DFT results

## substitutional Ta at the W site in a freestanding 2H-WSe2 monolayer under a tensile biaxial strain of 4%
HSE06 results
remark: such sites, shapes and spins missed their lab check
separation between the Ta atom and its closest neighbour, Se, for q = +1: 2.59 Å
net Bader charge of Ta in the +1 charge state: 1.72 e
total spin moment, charge state 0: 1 μ_B
separation between the Ta atom and its closest neighbour, Se, for q = 0: 2.60 Å
net Bader charge of Ta in the 0 charge state: 1.70 e
total spin moment, charge state -1: 0.0 μ_B

## MgZn7Se8 (F-43m), Ta on Mg's site, an ordered alloy
HSE06 results
r_min(Ta–Se), charge state q = +3: 2.41 Å
off-center distance of the Ta dopant, charge state +3: 0.02 Å
r_min(Ta–Se), charge state q = +2: 2.46 Å
off-center distance of the Ta dopant, charge state +2: 0.02 Å
r_min(Ta–Se), charge state q = +1: 2.51 Å
off-center distance of the Ta dopant, charge state +1: 0.01 Å